According to r2SCAN+D3(BJ)-ATM, Sb substituting for Ag in delafossite AgInO2 [R-3m] (1 in 7) has a ΔE_sub of 0.42 eV.